First-principles data

According to r²SCAN+D3(BJ), C$_8$H$_{20}$Cl$_4$Se$_2$Sn in P2$_1$/c (at 2 GPa) has an average electron effective mass of 1.98 m₀.
According to rMS-RPBEl, Na5HF4 in C2/m (+1% biaxial strain in the (010) plane) has a theoretical VBM–CBM gap of 5.1 eV.